Computed values

Zr2PdZn [P4/mmm] / r2SCAN / Zr 4d contribution to N(E_F) in states per eV per Zr atom: 0.98 / Pd 4d contribution to N(E_F) in states per eV per Pd atom: 0.25 / Zn 3d contribution to N(E_F) in states per eV per Zn atom: 0.012
V2PdPt3 [Cmmm] / r2SCAN / V 3d contribution to N(E_F) in states per eV per V atom: 1.47 / Pd 4d contribution to N(E_F) in states per eV per Pd atom: 0.54 / Pt 5d contribution to N(E_F) in states per eV per Pt atom: 0.46
InVF2 [R-3m] / r2SCAN+U+rVV10 / In 5s contribution to N(E_F) in states per eV per In atom: 0.10 / In 5p contribution to N(E_F) in states per eV per In atom: 0.50 / V 3d contribution to N(E_F) in states per eV per V atom: 0.012 / F 2p contribution to N(E_F) in states per eV per F atom: 0.005
Ti2Nb2GaC3 [P63/mmc] / r2SCAN / Ti 3d contribution to N(E_F) in states per eV per Ti atom: 1.20 / Nb 4d contribution to N(E_F) in states per eV per Nb atom: 0.69 / Ga 4s contribution to N(E_F) in states per eV per Ga atom: 0.012 / Ga 4p contribution to N(E_F) in states per eV per Ga atom: 0.21 / C 2p contribution to N(E_F) in states per eV per C atom: 0.16
SrLa3Ru [Cmmm] / r2SCAN / Sr 4d contribution to N(E_F) in states per eV per Sr atom: 0.67 / La 5d contribution to N(E_F) in states per eV per La atom: 1.06 / La 4f contribution to N(E_F) in states per eV per La atom: 0.089 / Ru 4d contribution to N(E_F) in states per eV per Ru atom: 0.21
LiCr2TiSe6 [P-3m1] / r2SCAN+rVV10 / Cr 3d contribution to N(E_F) in states per eV per Cr atom: 0.34 / Ti 3d contribution to N(E_F) in states per eV per Ti atom: 0.10 / Se 4p contribution to N(E_F) in states per eV per Se atom: 0.35
TlPdTe [C2/m] / r2SCAN+rVV10 / Tl 6s contribution to N(E_F) in states per eV per Tl atom: 0.094 / Tl 6p contribution to N(E_F) in states per eV per Tl atom: 0.27 / Pd 4d contribution to N(E_F) in states per eV per Pd atom: 0.14 / Te 5s contribution to N(E_F) in states per eV per Te atom: 0.018 / Te 5p contribution to N(E_F) in states per eV per Te atom: 0.27
MgAuZn [P63/mmc] / r2SCAN / Au 5d contribution to N(E_F) in states per eV per Au atom: 0.043 / Zn 3d contribution to N(E_F) in states per eV per Zn atom: 0.005
CaAu2Sn3 [C2/m] / r2SCAN / Ca 3d contribution to N(E_F) in states per eV per Ca atom: 0.29 / Au 5d contribution to N(E_F) in states per eV per Au atom: 0.080 / Sn 5s contribution to N(E_F) in states per eV per Sn atom: 0.069 / Sn 5p contribution to N(E_F) in states per eV per Sn atom: 0.43
VMnRuGa [F-43m] / r2SCAN / V 3d contribution to N(E_F) in states per eV per V atom: 0.55 / Mn 3d contribution to N(E_F) in states per eV per Mn atom: 0.57 / Ru 4d contribution to N(E_F) in states per eV per Ru atom: 0.36 / Ga 4s contribution to N(E_F) in states per eV per Ga atom: 0.008 / Ga 4p contribution to N(E_F) in states per eV per Ga atom: 0.11
Ti2AuGa3 [Imm2] / r2SCAN / Ti 3d contribution to N(E_F) in states per eV per Ti atom: 0.75 / Au 5d contribution to N(E_F) in states per eV per Au atom: 0.065 / Ga 4s contribution to N(E_F) in states per eV per Ga atom: 0.010 / Ga 4p contribution to N(E_F) in states per eV per Ga atom: 0.071
LaAgGa [P-6m2] / r2SCAN / La 5d contribution to N(E_F) in states per eV per La atom: 0.74 / La 4f contribution to N(E_F) in states per eV per La atom: 0.067 / Ag 4d contribution to N(E_F) in states per eV per Ag atom: 0.035 / Ga 4s contribution to N(E_F) in states per eV per Ga atom: 0.015 / Ga 4p contribution to N(E_F) in states per eV per Ga atom: 0.26